First-principles data

optB88-vdW gives the (11-20) surface plane of rhombohedral BaLa₂Pt (R-3m, no. 166) (10.6 Å film) (remark: doubtful: it includes the strain energy of another functional's geometry) a surface energy of 0.94 J/m2. r2SCAN+rVV10 predicts that the (010) surface plane of orthorhombic Nb₂O₈TiW (Cmmm, no. 65) (10.3 Å film) has a surface energy of 1.37 J/m2. vdW-DF3-opt1 gives the (110) surface plane of tetragonal AlCuIrRu (P4mm, no. 99) (4.0 Å film) (remark: doubtful: it includes the strain energy of another functional's geometry) a surface energy of 2.30 J/m2. DFT (r2SCAN) gives the (11-20) surface plane of rhombohedral CoFeSb₂Ti₂ (R3m, no. 160) (6.2 Å film) (remark: doubtful) a surface energy of 1.66 J/m2. r2SCAN+rVV10 gives the (010) surface of La3Ni4Si2 (C2/m) (8.0 Å film) a surface energy of 1.62 J/m2. MACE-MPA-0 (machine-learned potential) gives the (110) surface plane of tetragonal AlCa₄Zn (P4/mmm, no. 123) (10.4 Å film) a surface energy of 0.55 J/m2. SevenNet-l3i5 (machine-learned potential) predicts that the (11-20) surface plane of rhombohedral BaGePtSr (R3m, no. 160) (6.6 Å film) has a surface energy of 0.46 J/m2. r2SCAN+rVV10 gives the (110) surface plane of orthorhombic AuBa₃ (Cmcm, no. 63) (8.4 Å film) a surface energy of 0.53 J/m2. PET-MAD-S 1.6 (machine-learned potential) predicts that the (110) surface plane of tetragonal Nb₄RuTa₅ (P4/mmm, no. 123) (9.1 Å film) has a surface energy of 2.42 J/m2. r2SCAN+rVV10 gives the (111) surface of Ti6In2O (Fm-3m) (9.5 Å film) a surface energy of 2.26 J/m2. PET-OMat-S (machine-learned potential) predicts that the (001) surface plane of orthorhombic CaCu₂In (Pmma, no. 51) (21.5 Å film) has a surface energy of 0.56 J/m2. r2SCAN+SOC predicts that the (100) surface plane of tetragonal CaIrP (I4₁md, no. 109) (8.3 Å film) (remark: doubtful: it includes the strain energy of another functional's geometry) has a surface energy of 1.20 J/m2. HISS gives the (110) surface plane of tetragonal Ag₂Nb₃ (I4/mmm, no. 139) (7.1 Å film) (remark: doubtful: it includes the strain energy of another functional's geometry) a surface energy of 1.88 J/m2. SevenNet-0 (machine-learned potential) predicts that the (100) surface of Mg5In (Amm2) (6.5 Å film) has a surface energy of 0.57 J/m2. DFT (PBEsol) predicts that the (101) surface of AuAlS2 (P42/m) (8.3 Å film) has a surface energy of 0.39 J/m2. DFT (PBEsol) gives the (100) surface of MgTi2Pt2 (P4/mbm) (11.3 Å film) a surface energy of 2.36 J/m2. DFT (r2SCAN) predicts that the (0001) surface of La3Co3Bi (P63/m) (10.6 Å film) has a surface energy of 0.98 J/m2. optB88-vdW predicts that the (110) surface plane of cubic LaO₆OsRb₂ (Fm-3m, no. 225) (12.1 Å film) (remark: doubtful: it includes the strain energy of another functional's geometry) has a surface energy of 1.00 J/m2. optB88-vdW gives the (100) surface plane of tetragonal Li₂O (P4₂/mnm, no. 136) (10.7 Å film) a surface energy of 1.06 J/m2. DFT (r2SCAN) predicts that the (110) surface plane of half-Heusler AuBiCa (4.8 Å film) has a surface energy of 0.67 J/m2. PET-MAD-S 1.6 (machine-learned potential) gives the (010) surface plane of orthorhombic Ru₆V₅Zn (Cmmm, no. 65) (12.6 Å film) a surface energy of 2.69 J/m2. LDA (VWN) gives the (010) surface plane of orthorhombic ordered Mg₀.₂Zn₀.₈O (Immm, no. 71) (6.4 Å film) (remark: doubtful: it includes the strain energy of another functional's geometry) a surface energy of 1.04 J/m2. DFT (PBEsol) gives the (100) surface of V5Ga3 (I-4m2) (9.1 Å film) a surface energy of 2.41 J/m2. HISS predicts that the (11-20) surface plane of trigonal Ba₆Pd₂Zn (P-31m, no. 162) (3.9 Å film) (remark: doubtful: it includes the strain energy of another functional's geometry) has a surface energy of 0.42 J/m2. BEEF-vdW predicts that the (001) surface of BaNiSi (Cmce) (7.5 Å film) (remark: doubtful: it includes the strain energy of another functional's geometry) has a surface energy of 1.08 J/m2. hybrid DFT (HSE06) gives the (110) surface plane of tetragonal CaIr₂Zr (P4/mmm, no. 123) (9.1 Å film) (remark: doubtful: it includes the strain energy of another functional's geometry) a surface energy of 1.74 J/m2. PET-OMat-S+D3(BJ) (machine-learned potential) predicts that the (001) surface of Li2SnF6 (P42/mnm) (9.2 Å film) has a surface energy of 0.40 J/m2. HISS predicts that the (11-20) surface of LaScNi2Si2 (P-3m1) (4.1 Å film) (remark: doubtful: it includes the strain energy of another functional's geometry) has a surface energy of 1.55 J/m2. DFT (r2SCAN) gives the (100) surface of Ag2HgGeTe4 (I-42m) (15.8 Å film) a surface energy of 0.35 J/m2. DFT (r2SCAN) predicts that the (110) surface of TaPt2 (I4/mmm) (7.2 Å film) has a surface energy of 1.92 J/m2. r2SCAN+SOC gives the (100) surface plane of tetragonal Rh₂SnTi (I4/mmm, no. 139) (6.1 Å film) (remark: doubtful: it includes the strain energy of another functional's geometry) a surface energy of 2.02 J/m2. vdW-DF-C09 gives the (010) surface plane of monoclinic Pb₃SSe₂ (P2₁/m, no. 11) (8.5 Å film) a surface energy of 0.57 J/m2.